Simulation summary

formula; symmetry; case; functional; remark; result
palladium copper silver oxide Pd3CuAg2O6; P2/m, #10; -; PBEsol; without LO-TO splitting; highest Γ-point phonon frequency 605 1/cm
Al4S4TeSe; Cm, #8; -3% biaxial strain in the (100) plane; vdW-DF-cx; -; calculated energy gap 0.58 eV
MgBa2S2Cl2; I4/mmm, #139; -; PBEsol+D3(BJ); -; calculated energy gap 2.48 eV
magnesium scandium sulfide MgScS2; R-3m, #166; -; PBEsol; -; "C13 58.85 GPa; C33 154.3 GPa; C44 67.60 GPa; ħω_p (directional average) 4.072 eV; basal-plane Drude plasma energy ħω_p 4.542 eV; unscreened plasma frequency along c 2.911 eV"
Al2ZnO4 spinel; Fd-3m, #227; -2.25% uniaxial strain along [110], other dimensions held; r2SCAN; -; lowest optical-branch frequency at the BZ center (negative for an imaginary mode) 195.1 1/cm
intermetallic MnCuZn6; P4/mmm, #123; -; HSE06; -; lowest optical-branch frequency at the BZ center (negative for an imaginary mode) 72.15 1/cm
AcSCl; F-43m; +1% biaxial strain in the (111) plane, other dimensions held; BEEF-vdW; -; calculated energy gap 3.81 eV
B5N3PAs; Imm2, #44; at 8 GPa; PBEsol; -; lowest optical-branch frequency at the BZ center (negative for an imaginary mode) 165.0 1/cm
D022 TaPd3; I4/mmm; +3.6% uniaxial strain along [100], other dimensions held; r2SCAN; -; lowest optical-branch frequency at the BZ center (negative for an imaginary mode) 103.5 1/cm
NbCoSn; F-43m; -; r2SCAN; -; "ν (Hill average) 0.285; polycrystalline longitudinal sound velocity 5.734 km/s; transverse acoustic velocity vT in polycrystalline form 3.146 km/s; Debye temperature derived from elastic moduli 403.2 K"
Na2SICl3Br2; Fmm2, #42; -; PBEsol; -; "lowest optical-branch frequency at the BZ center (negative for an imaginary mode) -43.60 1/cm; orientationally averaged electronic relative permittivity εr,∞ 4.792; zero-frequency electronic refractive index (directional average) 2.189"
Mg2Ge2PBi3; C2, #5; -; r2SCAN; doubtful: differences from other cells or methods may come from unequal k-meshes, smearings or other settings; lowest optical-branch frequency at the BZ center (negative for an imaginary mode) 30.13 1/cm